Simulation summary

r2SCAN gives LiMg6 (space group R-3) a magnetic moment of 0.00 μB per atom. r2SCAN+rVV10 gives Ca<sub>3</sub>Ga<sub>11</sub> (space group Immm) a magnetic moment of 0.00 μB per atom. r2SCAN gives Tm<sub>3</sub>Cu<sub>4</sub>Si<sub>4</sub> (space group Immm) (remark: 4f moments left out) a magnetic moment of 0.00 μB per atom. r2SCAN predicts that KCuTe<sub>2</sub> (space group P4/nmm) has a magnetic moment of 0.00 μB per atom. r2SCAN predicts that Cs<sub>2</sub>GeTe<sub>3</sub>O<sub>12</sub> (space group R-3m) has a magnetic moment of 0.00 μB per atom. r2SCAN gives Nb<sub>3</sub>Mo<sub>3</sub>Al<sub>2</sub> (space group Pmm2) a magnetic moment of 0.00 μB per atom. r2SCAN gives YGa<sub>2</sub> (space group P6/mmm) a magnetic moment of 0.00 μB per atom. r2SCAN gives MnOs (space group P-6m2) a magnetic moment of 0.00 μB per atom. r2SCAN predicts that V<sub>2</sub>ZnC (space group P6<sub>3</sub>/mmc) has a magnetic moment of 0.00 μB per atom. r2SCAN predicts that Ti3Ni4Al2 (space group I4/mmm) has a magnetic moment of 0.00 μB per atom. r2SCAN gives NiAsO<sub>3</sub> (space group P1) a magnetic moment of 0.00 μB per atom. r2SCAN predicts that Ag5In2Cl12 (space group P-1) (remark: the magnetic order is undecided) has a magnetic moment of 0.00 μB per atom. r2SCAN+rVV10 gives Ba<sub>2</sub>NiZn (space group R3m) a magnetic moment of 0.00 μB per atom. HSE06+D3 gives LiPbI3 (space group Cmc21) a magnetic moment of 0.00 μB per atom. r2SCAN predicts that Ni<sub>2</sub>Zn<sub>3</sub>Ge (space group Fd-3m) has a magnetic moment of 0.00 μB per atom. r2SCAN gives Hf<sub>2</sub>Ga<sub>3</sub> (space group I4/mmm) a magnetic moment of 0.00 μB per atom. r2SCAN+U predicts that BaTm2NiO5 (space group Immm) (remark: 4f moments left out) has a magnetic moment of 0.00 μB per atom. HSE06 gives Pb(C<sub>3</sub>H<sub>2</sub>O<sub>2</sub>N<sub>3</sub>)Br·H<sub>2</sub>O (space group Pna2<sub>1</sub>) a magnetic moment of 0.00 μB per atom. HSE06 predicts that Y<sub>2</sub>GeP (space group C2/m) has a magnetic moment of 0.00 μB per atom. r2SCAN predicts that Ho2SbO2 (space group I4/mmm) (remark: 4f moments left out) has a magnetic moment of 0.00 μB per atom. r2SCAN predicts that Heusler ScPd<sub>2</sub>Sn (space group Fm-3m) has a magnetic moment of 0.00 μB per atom. HSE06+D3 gives Na2In2GeS6 (space group Cc) a magnetic moment of 0.00 μB per atom. r2SCAN gives Zr<sub>4</sub>WN<sub>4</sub> (space group I4/m) a magnetic moment of 0.00 μB per atom. vdW-DF-cx predicts that Y<sub>3</sub>S<sub>4</sub> (space group R3m) has a magnetic moment of 0.00 μB per atom.